{"formula": "RbVO2(SeO4)·3H2O", "sg": "P21", "xc": "r²SCAN", "average electron effective mass [m0]": 3.70}
{"formula": "Y3SbO7", "sg": "Cmcm", "xc": "r²SCAN", "oxygen 2p occupation number per atom": 5.0, "DOS-weighted average of E − E_VBM over occupied O 2p states [eV]": -2.14}
{"formula": "IrRhMnZr", "sg": "F-43m", "xc": "r²SCAN", "minimum Mn–Ir interatomic distance [angstrom]": 2.75, "minimum Zr–Rh interatomic distance [angstrom]": 2.75}
{"formula": "Zn2SrN2", "sg": "P-3m1", "xc": "r²SCAN", "mean Bader charge on strontium atoms [e]": 1.43, "mean Bader charge on zinc atoms [e]": 0.92, "mean Bader charge on nitrogen atoms [e]": -1.64}
{"formula": "Al2Rh3Hf", "sg": "P4/mmm", "xc": "r²SCAN", "⟨V_Bader⟩(Hf) [Å3]": 13.0, "⟨V_Bader⟩(Rh) [Å3]": 21.1, "⟨V_Bader⟩(Al) [Å3]": 5.3}
{"formula": "In3Pt7", "sg": "C2/m", "xc": "r²SCAN", "computed Eg [eV]": 0.00}
{"formula": "SnHF3", "sg": "P21/c", "xc": "r²SCAN+rVV10", "Vzz at the Sn nucleus [×10²¹ V/m²]": -23.0, "quadrupole asymmetry parameter for tin": 0.02, "Vzz at the H nucleus [×10²¹ V/m²]": 2.60, "quadrupole asymmetry parameter for hydrogen": 0.02, "magnitude of the H quadrupole coupling constant [MHz]": 0.180, "highest nuclear quadrupole resonance frequency of hydrogen [MHz]": 0.136}
{"formula": "Cr2MgF12", "sg": "P-1", "xc": "r²SCAN+U+rVV10", "stiffness coefficient c11 [GPa]": 43.8, "stiffness coefficient c12 [GPa]": 15.8, "stiffness coefficient c13 [GPa]": 10.9, "stiffness coefficient c22 [GPa]": 75.5, "stiffness coefficient c23 [GPa]": 18.2, "stiffness coefficient c33 [GPa]": 41.6}